[DFT-r2SCAN] InGaZnO4 quenched into the amorphous state at 3 K ps⁻¹, O atom (bonded to 1 In and 2 Ga; to 2 Ga and 1 Zn without the defect; 1.94 Å from the defect) at an O vacancy (charge +2; the missing O was bonded to 2 Ga and 2 Zn; nearest metals Ga at 2.1 Å, Zn at 2.2 Å, Zn at 2.3 Å, Ga at 2.3 Å and In at 3.4 Å) (remark: not checked against measurements; a learned potential made the glass; without the cell's charged background, about 0.2 eV higher per unit of positive charge; with the core hole its sign may differ): initial-state O 1s binding-energy shift (relative to its element's mean in the defect-free film) = 0.01 eV, initial-state O 1s binding-energy shift (relative to the same atom without the defect) = 0.31 eV